Relaxed structures from a DFT study of Al on Si's site next to B on Si's site in SiC (P63mc); 4H polytype, on the hexagonal site of Si and the quasi-cubic site of Si

They can include metastable forms, forms that only their symmetry keeps from distorting, and reference structures, such as a clean host or a free molecule. Many lattices were held, and may come from another functional. Learned potentials proposed many of the starting structures, and made any amorphous part.

A supercell with the defect (1 Al, 1 B, 80 C and 78 Si atoms, charge -1, net moment 1 μB), relaxed in HSE06:
160
Lattice="-6.1558 10.6622 0 7.6948 -2.6655 -10.0772 -12.3116 -5.3311 0" pbc="T T T"
C -6.155 -5.33 -8.187
C -3.082 -5.33 -8.188
C -7.695 -2.667 -8.187
C -4.618 -2.665 -8.187
C -1.539 -2.667 -8.187
C 1.541 -2.668 -8.19
C 4.619 -2.665 -8.187
C -9.231 -0.001 -8.187
C -6.158 0 -8.19
C -3.075 0 -8.19
C 0.004 -0.002 -8.186
C 3.082 -0.003 -8.185
C -10.771 2.665 -8.188
C -7.695 2.67 -8.186
C -4.611 2.669 -8.208
C -1.544 2.669 -8.208
C 1.539 2.665 -8.189
C -6.16 5.331 -8.185
C 0.002 5.331 -8.188
C -3.078 5.317 -8.144
Si -4.618 -6.221 -7.557
Si -6.156 -3.557 -7.554
Si -3.079 -3.556 -7.556
Si 0.004 -3.557 -7.56
Si -7.695 -0.889 -7.558
Si -4.616 -0.883 -7.566
Si -1.538 -0.889 -7.56
Si 1.542 -0.895 -7.558
Si 4.622 -0.892 -7.55
Si -9.233 1.777 -7.559
Si -6.15 1.784 -7.57
Si -3.078 1.784 -7.57
Si -0.007 1.78 -7.569
Si 3.076 1.774 -7.559
Si -7.699 4.449 -7.551
Si -4.607 4.448 -7.562
Si -1.553 4.447 -7.564
Si 1.535 4.444 -7.561
Si -3.077 7.085 -7.569
Si -0.003 7.104 -7.561
C -9.234 -3.555 -5.664
C -6.153 -3.555 -5.659
C -3.083 -3.554 -5.66
C -10.772 -0.89 -5.663
C -7.694 -0.89 -5.663
C -4.618 -0.874 -5.676
C -1.539 -0.887 -5.664
C 1.545 -0.887 -5.66
C -12.312 1.775 -5.662
C -9.234 1.775 -5.662
C -6.159 1.785 -5.672
C -3.08 1.785 -5.671
C -0.003 1.777 -5.668
C -10.774 4.436 -5.665
C -4.632 4.442 -5.656
C -1.535 4.439 -5.658
C -6.156 7.11 -5.663
C -3.077 7.114 -5.661
C -7.678 -6.211 -5.646
C -7.716 4.454 -5.646
Si -9.222 -5.33 -5.034
Si -6.125 -5.326 -5.003
Si -7.692 -2.668 -5.039
Si -4.617 -2.657 -5.049
Si -1.539 -2.665 -5.04
Si -9.232 -0.002 -5.039
Si -6.156 0.01 -5.046
Si -3.076 0.01 -5.045
Si 0.004 0.001 -5.041
Si -13.849 2.668 -5.039
Si -10.774 2.662 -5.039
Si -7.699 2.674 -5.042
Si -4.62 2.672 -5.041
Si -1.539 2.67 -5.042
Si 1.539 2.664 -5.043
Si -9.266 5.339 -5.005
Si -6.167 5.334 -5.034
Si -3.082 5.332 -5.049
Si -0.002 5.329 -5.04
Si -4.613 7.997 -5.04
C -10.773 -2.669 -3.152
C -7.696 -2.673 -3.158
C -4.615 -2.478 -3.202
C -6.163 0.024 -3.162
C -3.068 0.023 -3.161
C -7.702 2.677 -3.153
C -1.538 2.669 -3.151
C -3.087 5.333 -3.152
C -7.692 7.993 -3.158
C -9.202 -5.329 -3.145
C -12.313 -0.003 -3.148
C -9.233 -0.006 -3.148
C 0.01 -0.001 -3.15
C -13.845 2.668 -3.149
C -10.772 2.651 -3.149
C -4.621 2.67 -3.149
C -6.189 5.337 -3.143
C -12.197 5.358 -3.102
C -9.349 5.363 -3.104
C -4.613 7.998 -3.149
Si -10.755 -4.445 -2.52
Si -7.636 -4.444 -2.507
Si -12.311 -1.778 -2.52
Si -9.232 -1.786 -2.517
Si -6.186 -1.761 -2.505
Si -3.046 -1.757 -2.506
Si -13.853 0.888 -2.52
Si -10.772 0.881 -2.518
Si -7.702 0.897 -2.515
Si -4.615 0.892 -2.52
Si -1.529 0.896 -2.517
Si -12.299 3.55 -2.512
Si -15.382 3.555 -2.519
Si -9.246 3.554 -2.512
Si -6.161 3.56 -2.518
Si -3.08 3.556 -2.521
Si -7.75 6.223 -2.507
Si -4.631 6.221 -2.521
Si -6.152 8.881 -2.518
B -10.775 5.818 -2.392
C -10.773 6.065 -0.812
C -6.236 -1.741 -0.656
C -9.15 8.926 -0.656
C -10.768 -4.443 -0.623
C -12.315 -1.775 -0.623
C -9.252 -1.782 -0.622
C -13.855 0.879 -0.623
C -10.773 0.884 -0.622
C -7.697 0.895 -0.622
C -4.615 0.884 -0.625
C -1.528 0.903 -0.622
C -12.321 3.526 -0.621
C -9.22 3.532 -0.622
C -15.382 3.553 -0.622
C -6.153 3.552 -0.621
C -3.08 3.551 -0.623
C -13.848 6.221 -0.619
C -7.694 6.222 -0.619
C -4.616 6.218 -0.623
C -6.134 8.883 -0.622
Al -10.772 7.951 -0.082
Si -10.78 -2.667 -0.002
Si -7.699 -2.657 -0.006
Si -12.313 -0.002 -0.002
Si -9.234 -0.005 -0.003
Si -6.163 -0.015 -0.011
Si -3.067 -0.01 -0.01
Si 0.003 -0.002 -0.005
Si -16.921 2.665 -0.003
Si -13.853 2.655 -0.003
Si -10.77 2.661 -0.003
Si -7.693 2.659 0
Si -4.617 2.656 -0.002
Si -1.538 2.667 -0.001
Si -15.383 5.333 -0.003
Si -12.298 5.321 -0.037
Si -9.247 5.324 -0.037
Si -6.161 5.332 -0.005
Si -3.082 5.325 -0.003
Si -7.691 8.007 -0.009
